DFT results

B3 Sc1 W2 in Cmcm; r²SCAN; magnetic moment 0.00 μB/atom
SrCaAgIO6 in Pc; HSE; magnetic moment 0.00 μB/atom
Co1 Re1 in P-6m2; r²SCAN; magnetic moment 0.00 μB/atom
Ge1 H6 Ni1 O6 in P2_1; r²SCAN+U (remark: the magnetic order is undecided); magnetic moment 0.14 μB/atom
Heusler Fe2TiSn; r²SCAN; magnetic moment 0.00 μB/atom
Sc3Ti2B4C2H2 in R-3m; r²SCAN; magnetic moment 0.00 μB/atom
Cs2Pt4Ge3Si in P-4m2; r²SCAN; magnetic moment 0.00 μB/atom
Cu2 Sb1 Te2 in R-3m; r²SCAN; magnetic moment 0.00 μB/atom
Ta6Nb2C5As4 in P2/m; r²SCAN; magnetic moment 0.00 μB/atom
Cl14 Cs1 Ni7 Si7 Y14 in P-6; r²SCAN+rVV10; magnetic moment 0.00 μB/atom
RaCaTi2O6 in Pm-3m; r²SCAN+rVV10; magnetic moment 0.00 μB/atom
B2 Fe5 Zn1 in I4/mcm; r²SCAN; magnetic moment 1.46 μB/atom
As3 H1 Mo3 Na4 in P6_3/m; r²SCAN+rVV10; magnetic moment 0.00 μB/atom
Zn2Ge3O8 in P-3; r²SCAN; magnetic moment 0.00 μB/atom
Mn2 N3 Zn1 in R3m; r²SCAN (remark: the magnetic order is undecided); magnetic moment 0.00 μB/atom
BiCuMg2W4O16 in P2/c; HSE; magnetic moment 0.00 μB/atom